Simulation summary

| Formula | Space group | Case | Functional | Remark | Result |
|---|---|---|---|---|---|
| OH-terminated m-HfO2(-111) (terminal OH: 2.3 nm⁻², bridging OH: 2.3 nm⁻²) | - | C atom (bonded to H, O and C) of intact adsorbed benzaldehyde, surface coverage 0.76 nm⁻² | r²SCAN on r²SCAN+rVV10 geometries | - | Bader effective charge of carbon in the ground state 0.90 e |
| bare Cu(111) | - | F atom (bonded to 3 Cu of the surface) of adsorbed atomic F, coverage 1.14 per nm² | PBEsol ΔSCF on r²SCAN+rVV10 geometries | its lab check passed, but had no case like this | binding energy Eb of the fluorine 1s level with respect to the Fermi energy after calibration to one experimental line 683.15 eV |
| Ta_1 on Ru(0001) | - | prior to any reaction with the substrate | DFT (PBEsol) | the same calculation in r2SCAN+rVV10 missed its lab check | atomic binding energy to the surface, referenced to the atom in vacuum (positive if bound) 8.62 eV |
| breakdown of Ir(CH2CHCH2)(CH2CHCH) already adsorbed on iridium (211) into Ir(CH2CHCH2)* and CH2CHCH* | - | - | RPBE//rev-vdW-DF2 | this method puts whole depositions too far uphill | reaction energy relative to isolated adsorbed species, without coadsorbate interactions -0.60 eV |
| tetragonal polymorph of Hf0.5Zr0.5O2 (P42/nmc) | - | polar-phase (001) in-plane lattice, ε∥ = +1%, this phase in its lowest-energy epitaxial orientation, single quasirandom Hf16Zr16O64 supercell | DFT (PBEsol) | the same calculation in r2SCAN+rVV10 missed its lab check; functionals disagree widely | mean static relative permittivity at constant strain 105.2; clamped out-of-plane static dielectric constant with the c axis lying in the film plane 139.5; smallest principal value of εr^S (static) 18.3; intermediate principal component of the static permittivity tensor (clamped) 138.7; largest principal static dielectric constant at fixed strain 158.8 |
| wurtzite AlN | P63mc | Mn on Al's site, neutral, 4 unpaired electrons, 1e20 defects/cm³, averaged over directions | r²SCAN + T-matrix and Boltzmann transport | this method missed its lab check; leaves out scattering by the defect's spin or reorientation | phonon thermal conductivity at 300 K with the defect's mass mismatch but unchanged force constants 232 W/m-K; phonon thermal conductivity at 300 K with defect-induced force-constant changes but no mass difference 190 W/m-K |
| adsorbed Ag cluster of size n = 4 on Co(0001) | - | most stable configuration found, no reaction with the surface | RPBE | the same calculation in r2SCAN+rVV10 missed its lab check | average adatom–adatom binding energy per atom of the cluster, isolated-adatom reference (positive = attractive) 0.05 eV; adatom detachment energy (one atom, final state an isolated adatom) 0.11 eV; formation energy per atom relative to the bulk metal 0.01 eV; cohesive energy per atom of the adsorbed cluster, including its bonding to the surface, vs. free atoms (positive = bound) 2.01 eV; fragmentation energy into adsorbed clusters of 2 and 2 atoms 0.12 eV |
| aqueous [SbF2(OH)(H2O)2] | - | square pyramidal, singlet | ωB97M-V/SMD//B3LYP-D4 with 12 explicit outer waters | a structure keeps a stray imaginary mode | total outer-water charge (IAO) 0.11 e |
| clean (100)-oriented tungsten surface | - | one impact of a neutral 25 eV He atom, incident along the normal, on a line that passes 0.19 Å from W 1.5 Å below the top and 0.21 Å from W 4.7 Å below the top, slab at 0 K, depths below the host's highest atom, negative above it | r²SCAN molecular dynamics | one trajectory, not a mean | kinetic energy carried by the projectile 11.1 fs into the trajectory 1.43 eV; kinetic energy carried by the projectile 13.7 fs into the trajectory 18.19 eV; kinetic energy carried by the projectile 17.8 fs into the trajectory 22.02 eV; kinetic energy carried by the projectile 19.8 fs into the trajectory 22.69 eV; kinetic energy carried by the projectile 21.8 fs into the trajectory 22.99 eV; kinetic energy carried by the projectile 25.6 fs into the trajectory 23.21 eV |
| amorphous InGaZnO4 | - | Ga atom (bonded to 4 O; 3.50 Å from the defect) at an O vacancy holding two H (charge +2; as one H on metal and a hydroxyl; the missing O was bonded to 1 Ga and 3 Zn; nearest metals Zn at 1.8 Å, Zn at 1.9 Å, Zn at 2.7 Å, Ga at 3.1 Å and In at 3.4 Å) | HSE06 on r²SCAN geometries | such values missed their lab check; a learned potential made the glass | ⁷¹Ga quadrupolar coupling constant C_Q -11.8 MHz |
| homolytic cleavage of the Au–H bond in gaseous AuH | - | - | r²SCAN-D4//ωB97X-D3(BJ) | not checked against measurements | dissociation energy at 0 K 3.23 eV |
| the gas-phase ligand exchange MoO2F2 + Zn(C2H5)2 → MoO2(C2H5)F + Zn(C2H5)F | - | - | PW6B95-D3(BJ)//ωB97X-D3(BJ) | not checked against measurements; the saddle lies below the separated products; a lower saddle may exist | ΔH‡(298 K) relative to separated reactants on the singlet surface -12.5 kJ mol⁻¹ |
| c-boron nitride | - | Sb incorporated on the B sublattice, q = +2, defect density 1×10²⁰ cm⁻³, without phonon-carrier scattering | r²SCAN + T-matrix and Boltzmann transport | this method missed its lab check on dopants that give free carriers; the defect's scattering is probably a little low | phonon thermal conductivity at 300 K with defect-induced force-constant changes but no mass difference 442 W/m-K |
| amorphous Al2O3 with 7.2 OH per nm² | - | reaction [CH3S]* + Mo(CO)6 → [CH3S]Mo(CO)5* + CO at a full inhibitor layer of methanethiol (bound by MeSH + OH* → CH3S* + H2O; 4.5 per nm²), 1.11 nm² cell, gas at 10 Pa | transition-state theory on HSE06-D3(BJ)//r²SCAN+rVV10 | not checked against measurements; one patch of a glass that a learned potential made; the slab has a lower form; with estimated vibrations | log10 of the net rate per site in s⁻¹ at 150 °C, for this reaction in the absence of competing ones -6.5; log10 of the net rate per site in s⁻¹ at 250 °C, for this reaction in the absence of competing ones -5.2; log10 of the net rate per site in s⁻¹ at 350 °C, for this reaction in the absence of competing ones -4.3 |
| gaseous Sn(OAc)2 | - | name: bis(acetato)tin | binary-encounter-Bethe (BEB) theory on Hartree-Fock orbitals with an ωB97M-V threshold | not checked against measurements | total electron ionization cross section at 10 eV 0.132 Å²; total electron ionization cross section at 12 eV 0.489 Å²; total electron ionization cross section at 15 eV 1.47 Å²; total electron ionization cross section at 20 eV 4.49 Å²; total electron ionization cross section at 30 eV 9.89 Å²; total electron ionization cross section at 50 eV 14.9 Å² |
| Si (elemental silicon) | - | Au on a lattice site neighboring Sb on a lattice site, μ_tot(q = 0) = 2 μB, μ_tot(q = -1) = 1 μB | HISS | the spin is unsure; this method missed its lab check | (0/−) level relative to the valence band maximum 0.96 eV; (0/−) level's depth below the conduction band minimum 0.46 eV |
| α-quartz silicon(IV) oxide | - | N incorporated on the O sublattice neighboring F in an interstitial position, charge 0, atom: F with 1 N at 1.45 Å, part of the defect | HSE06 ΔSCF on r²SCAN geometries | such values missed their lab check, which had only other elements | F 1s core-level binding energy shift relative to substitutional F on the O site in charge state +1 -3.86 eV |
| an extra Bi atom in organosilicate glass (SiCOH) with one methyl group to each Si | - | mean over cells' lowest sites | PBEsol on r²SCAN geometries | not checked against measurements; the glass is a bond-switching model | (2+/+) level relative to the valence band maximum 0.41 eV; (+/0) level relative to the valence band maximum 2.35 eV; (0/−) level relative to the valence band maximum 3.95 eV |
| Cl in place of one Ti atom 2.8 Å below the Si/Ti-terminated C54-TiSi2(131) surface | - | axes a < b < c, Cl relaxes off the site | BEEF-vdW on rescaled rev-vdW-DF2 geometries | the same calculation in rev-vdW-DF2 missed its lab check on pure metals; metastable, as a structure with a displaced host atom lies over 1 eV lower; reference state: a host atom moved far off its site; reference state: metastable, as a structure with a displaced host atom lies lower | E_seg (vs. equivalent site 4.6 Å deep, negative when this site is preferred) -0.20 eV |
| elementary step Co(CO)3(NO)* → Co(CO)3* + NO* on CoAl(110) with mixed Al/Co termination | - | - | harmonic transition-state theory on r²SCAN+rVV10//rev-vdW-DF2 | the same calculation in rev-vdW-DF2 missed its lab check on barriers; the program warned about an electronic state; no saddle was found on the path; the slab's lower magnetic state isn't used | log10 of the forward rate constant in s⁻¹ at 200 °C 12.3; log10 of the forward rate constant in s⁻¹ at 300 °C 12.5; log10 of the forward rate constant in s⁻¹ at 400 °C 12.7; log10 of the site-normalized backward rate constant in s⁻¹ at unit coverages, 300 °C 4.9; base-10 logarithm of the reactive sticking coefficient at 300 °C 0.0 |
| Mo(111) with one Mo atom 5.2 Å below the surface replaced by Pt | - | - | BEEF-vdW on rescaled rev-vdW-DF2 geometries | the same calculation in rev-vdW-DF2 missed its lab check on pure metals | Pt-for-Mo substitution energy vs. solid platinum and molybdenum 0.56 eV |
| 5-layer stack of MoS2 in AbA BcB CaC BcB CbC stacking | - | site order: bottom to top, uppercase = anion | rev-vdW-DF2 with spin-orbit coupling | not checked against measurements | change in average atomic-site electrostatic potential from layer 1 to layer 2 (numbered from the bottom up) -52.8 mV; change in average atomic-site electrostatic potential from layer 2 to layer 3 (numbered from the bottom up) -61.3 mV; change in average atomic-site electrostatic potential from layer 3 to layer 4 (numbered from the bottom up) 59.7 mV; change in average atomic-site electrostatic potential from layer 4 to layer 5 (numbered from the bottom up) -9.0 mV |
| gas-phase dissociative electron attachment e⁻ + PhCOOH → Ph + HOCO⁻ | - | parent molecule: benzoic acid | B2GP-PLYP-D3(BJ)//ωB97X-D3(BJ) | not checked against measurements | thermodynamic threshold energy at 0 K 3.23 eV |
| a-InGaZnO (In:Ga:Zn = 1:1:4) with one O atom replaced by F | - | 4-fold O site, pre-defect distances 1.84/1.88 Å to Ga and 2.02/2.25 Å to Zn | HISS | a learned potential made the glass; not checked against measurements; one site in one model; includes a lasting rearrangement of the glass | (+/−) level's depth below the conduction band minimum -0.64 eV |